Simulation summary

DFT (PBEsol) gives CrMn2Co [P4/mmm] (remark: doubtful) a ΔH_f of 0.01 eV/atom.
SevenNet-0 (machine-learned potential) gives the (11-20) surface of Li3SmBi2 [P-3m1] (7.0 Å film) a surface energy γ of 0.59 J m⁻².
mBEEF gives an arsenic dopant on an indium site in Ti2InN MAX phase (x_As = 12.5%) a near-Fermi-level density of states (DOS, window half-width ≈ 0.4 eV) of 0.533 states/eV per atom.
hybrid DFT (HSE06) predicts that a (1 1 0) slab of PbO2 [I4/m] (film thickness 15.9 Å) has an IP of 8.60 eV.
DFT (PBEsol) predicts that a (0 0 1) slab of Au8AgIn2 [Immm] (film thickness 5.9 Å) (remark: doubtful) has a near-Fermi-level density of states (DOS, window half-width ≈ 0.2 eV) of 0.291 states/eV per atom.
DFT (r2SCAN) predicts that a (1 0 0) slab of Nb4VGa3 [I4/mcm] (film thickness 10.1 Å) has a computed band gap of 0.00 eV.
hybrid DFT (HSE06) gives Cd substituting for Cu in Sr3Ni4Cu4 [I-42m] (1 in 12) a near-Fermi-level density of states (DOS, window half-width ≈ 0.4 eV) of 0.206 states/eV per atom.
DFT (r2SCAN) gives Au5Ag7 [Pmm2] a lattice constant a of 2.931 Å, a cell parameter along the b axis of 8.796 Å and a lattice constant c of 8.083 Å.
PBEsol+SOC predicts that VPd3 [Pm-3m] has a near-Fermi-level density of states (DOS, window half-width ≈ 0.4 eV) of 1.051 states/eV per atom, a maximum local spin moment of 1.303 Bohr magnetons and a largest magnitude of the atomic orbital moment μ_L of 0.024 Bohr magnetons.
hybrid DFT (HSE06) gives the (100) surface of Ga4AlSb5 [I-4] (19.4 Å film) an electron affinity (EA) of 3.88 eV.
hybrid DFT (HSE06) gives the (110) surface of Y5RuCu4 [P4/mmm] (9.6 Å film) a work function of 3.34 eV.
r²SCAN+rVV10 gives N substituting for Se in Ta2Se [P4/nmm] (1 in 8) a ΔE_sub of -0.14 eV.
HSE06+D3 gives BiSbS4 [Cm] a mean bond length at the Bi site for 5-fold coordination of 2.765 Å and a mean bond length at the Sb site for 5-fold coordination of 2.690 Å.
DFT (r2SCAN) predicts that the (100) surface of Sc5Sb4S [I4/mmm] (8.1 Å film) has a computed band gap of 0.00 eV.
hybrid DFT (HSE06) predicts that a neutral O interstitial in BaAg2F8 [I422] (33-atom cell, from the pure elements) has an E_form of 1.89 eV.
DFT (r2SCAN) gives a germanium dopant on an arsenic site (next to 2 Al and 2 Ga) in Ga5Al3As2Sb6 [Pm] (1-in-4 replacement) a lattice constant a of 7.352 Å, a cell parameter along the b axis of 4.249 Å, a lattice constant c of 14.07 Å, an average bond length at the dopant site (4 nearest neighbors) of 2.473 Å and a change in cell volume per atom of -0.032 %.